Crystal; Space group; Functional; Remark; Result
C₂H₆BiN₉OS; P1̄, No. 2; r2SCAN+rVV10; -; "m_e* at 4° from [11̄0] 0.70 m_0; m_e* at 12° from [110] 7.5 m_0; effective electron mass at 7° to the c direction 14 m_0"
Li3CeBi2S6; C2/m; r2SCAN; -; calculated VBM–CBM gap 0.90 eV
strontium zinc arsenide Sr₂ZnAs₂; P6̄m2, No. 187; r2SCAN+rVV10; -; "Zn 3d orbital occupancy per atom 10; centroid of the occupied Zn 3d PDOS (E_F = 0) -8.42 eV; As 4s orbital occupancy per atom 1.8; centroid of the occupied As 4s PDOS (E_F = 0) -10.28 eV; As 4p orbital occupancy per atom 4.8; centroid of the occupied As 4p PDOS (E_F = 0) -2.04 eV"
Mg-Ag-Ga compound Mg₇Ag₂Ga; P3m1, No. 156; r2SCAN; -; "mean net atomic charge of Mg from Bader analysis 1.40 e; mean net atomic charge of Ag from Bader analysis -3.27 e; mean net atomic charge of Ga from Bader analysis -3.25 e"
Ca-Au-In-Al compound CaAuInAl; Amm2, No. 38; r2SCAN; -; resistivity–mean free path product along the worst axis 33.3 ×10⁻¹⁶ Ω m²
potassium sodium rhodium fluoride KNa₂RhF₆; P2₁/c, No. 14; HSE06; -; calculated VBM–CBM gap 4.72 eV
nickel platinum silicide NiPtSi₂; P4mm, No. 99; r2SCAN; -; formation energy -0.46 eV/atom
TlMnFeCl5; P-1; r2SCAN+U+rVV10; -; volume per atom 24.9 Å3/atom
Gd2Ni2Cu; Immm; r2SCAN; -; volume per atom 18.0 Å3/atom
portlandite calcium dihydroxide; -; HSE06; -; calculated VBM–CBM gap 6.13 eV
Zr-Fe-Al compound Zr₃Fe₈Al; P3m1, No. 156; r2SCAN; -; "elastic constant C11 256 GPa; elastic constant C12 90.2 GPa; elastic constant C13 79.9 GPa; elastic constant C33 259 GPa; elastic constant C44 63.1 GPa; elastic constant C14 3.4 GPa"
NiPd3Ga4; R3; r2SCAN; -; "electric field gradient (EFG) V_zz at nickel nuclei 0.45 ×10²¹ V/m²; nickel electric field gradient (EFG) asymmetry parameter 0.00; magnitude of e²qQ/h at the Ni site 1.75 MHz; highest ν_NQR(Ni) 0.877 MHz; electric field gradient (EFG) V_zz at palladium nuclei 0.95 ×10²¹ V/m²; palladium electric field gradient (EFG) asymmetry parameter 0.71"
Mo-Rh-Pd-Pt compound MoRhPdPt; P4mm, No. 99; r2SCAN; -; density of states at the Fermi energy 0.77 per eV per atom
NbRu2Ir; P4/mmm; r2SCAN; -; "interband contribution to ε_2 at 3 eV 31; interband contribution to ε_2 at 5 eV 12"
Fe5Zn2Ga; I4/mmm; r2SCAN; -; "magnitude of e²qQ/h at the Ga site 3.32 MHz; highest ν_NQR(Ga) 1.66 MHz"
Pb2Y2O7; Fd-3m; r2SCAN; -; energy spacing of the two uppermost valence bands 0.00 eV
La-Sc-Pd compound LaSc₂Pd₉; P4/mmm, No. 123; r2SCAN; -; "reflectivity (450 nm) 61 %; reflectivity (550 nm) 57 %; reflectivity (633 nm) 51 %; reflectivity (650 nm) 50 %"
La-Zn-In-Al compound La₂Zn₃InAl₄; P4̄m2, No. 115; r2SCAN; -; "elastic constant C11 134 GPa; elastic constant C12 31.1 GPa; elastic constant C13 54.9 GPa; elastic constant C33 125 GPa; elastic constant C44 63.1 GPa; elastic constant C66 53.7 GPa"
K₂SbCl₃F₂; P2₁2₁2₁, No. 19; r2SCAN; -; "minimum antimony–fluorine bond distance d_min 1.97 Å; minimum antimony–chlorine bond distance d_min 2.59 Å; minimum potassium–fluorine bond distance d_min 2.62 Å"
Rb₈H₃Cl₄F; R3̄m, No. 166; r2SCAN+rVV10 shifted to the HSE06 gap; -; "zero-frequency electronic refractive index 1.56; electronic dielectric constant 2.45; refractive index at 589 nm 1.59; long-wavelength refractive-index anisotropy 0.005; refractive-index anisotropy at 589 nm 0.005; Abbe number 33"
Ba-Pd-Al compound BaPdAl₉; P6₃/mmc, No. 194; r2SCAN; -; "minimum palladium–aluminum bond distance d_min 2.57 Å; minimum barium–aluminum bond distance d_min 3.44 Å"
Sc2Ir3PtSi4; P-4m2; r2SCAN; -; "reflectivity (450 nm) 41 %; reflectivity (550 nm) 45 %; reflectivity (633 nm) 54 %; reflectivity (650 nm) 56 %"
CaNi12B6; R-3m; r2SCAN; -; "ε_1 at 633 nm -6.0; absorptive part ε_2 of the complex permittivity for 633 nm light 19"
nickel gallium phosphide Ni₇GaP₂; I4/mmm, No. 139; r2SCAN; -; "elastic constant C11 306 GPa; elastic constant C12 147 GPa; elastic constant C13 159 GPa; elastic constant C33 293 GPa; elastic constant C44 102 GPa; elastic constant C66 76.5 GPa"
CrCoRh6; P4/mmm; r2SCAN; -; volume per atom 13.4 Å3/atom
yttrium nickel gold germanide Y₂Ni₄AuGe₃; P4̄m2, No. 115; r2SCAN; metallic, and in good metals electrons carry most of the heat; "B/G 4.08; v_l 4.59 km/s; transverse acoustic velocity 1.97 km/s; Debye velocity 2.23 km/s; Debye temperature (Θ_D) 262 K; amorphous limit of the lattice thermal conductivity 0.74 W/m·K"
Ba-Mg-Zn-In compound BaMg₂ZnIn; I4mm, No. 107; r2SCAN; -; "modulus of rigidity 18.9 GPa; Young's modulus E 48.1 GPa; Poisson ratio 0.27; volumetric mass density 4.34 g/cc; B 35.4 GPa; universal anisotropic index 0.76"
rubidium lanthanum yttrium sulfide Rb₂LaYS₄; P2/m, No. 10; r2SCAN+rVV10 shifted to the HSE06 gap; -; "index of refraction at 589 nm for light polarized perpendicular to the ab-plane 2.15; refractive index n_b at 589 nm 2.27; refractive index along the a axis at 589 nm 2.27"
K₂NaV₅O₁₄·5H₂O; P1̄, No. 2; r2SCAN; -; "m*_DOS (electrons) 21 m_0; electron effective density of states (Nc) at room temperature 2.5e+21 cm⁻³; energy difference between the first and second conduction bands 0.03 eV; density of states effective mass of holes 18 m_0; valence band effective density of states N_v at room temperature 1.8e+21 cm⁻³; energy spacing of the two uppermost valence bands 0.00 eV"
RbHgAuS2; P2/c; r2SCAN+rVV10; -; "minimum gold–sulfur bond distance d_min 2.31 Å; minimum mercury–sulfur bond distance d_min 2.62 Å; minimum rubidium–sulfur bond distance d_min 3.35 Å"
La₃IO₈; Cmcm, No. 63; HSE06; -; calculated VBM–CBM gap 4.25 eV
La-Fe-Ga compound LaFeGa₂; Cmmm, No. 65; r2SCAN; -; maximum spin moment within an atomic sphere 2.75 μ_B